DFT results

| Formula | Space group | Case | Functional | Remark | Result |
|---|---|---|---|---|---|
| Ba3PdO4 | R-3c | - | PET-OMat-S (machine-learned potential) | without LO-TO splitting | top optical phonon 543 cm⁻¹ |
| Ta4Pd3Au | Pm | - | HSE06 | - | volume 17 Å³ per atom |
| AcAgTeO6 | P312 | - | HSE06 | doubtful: a missing or small moment may come from starting with too little spin, or none | calculated band gap 0.0 eV |
| CaSiCl6 | Fm-3m | - | PBEsol+D3 | - | calculated band gap 2.3 eV |
| HfZrTiTe6 | Cm | +1% uniaxial strain along [010] | rev-vdW-DF2 | - | volume 29 Å³ per atom |
| BaTiSe3 (barium titanium selenide) | P3m1 | - | PET-OMat-S (machine-learned potential) | - | volume 28 Å³ per atom |
| GeI3 | R-3 | biaxially strained by +3% in the (10-10) plane | PBEsol+D3 | - | calculated smallest direct gap 1.498 eV |
| Ti5CrMn6 | Immm | - | LDA (VWN) | - | calculated band gap 0.0 eV |
| LiTaTe2 | P63/mmc | - | r²SCAN | - | mean electron mass 0.45 electron masses |
| Li2GeSe3 | Cm | - | r²SCAN | - | volume 24 Å³ per atom |
| Ti3Nb2VGeSi2 | Amm2 | - | PBEsol | - | energy of formation -0.6 eV per atom |
| PdS2Br6 | P-1 | at p = 8 GPa | optB88-vdW | doubtful: the gap is so narrow that the bands may be inverted | mean electron mass 0.32 electron masses |
| CdHg3S4 | P-43m | - | BLYP | - | volume 29 Å³ per atom |
| Zr3Fe2Cu | Cmmm | - | PBEsol | - | energy of formation -0.2 eV per atom |
| TiPt4Cu | F-43m | - | HSE06 | - | calculated band gap 0.0 eV |
| Ag2CaI4 | C2/m | - | r²SCAN | - | energy of formation -1.1 eV per atom |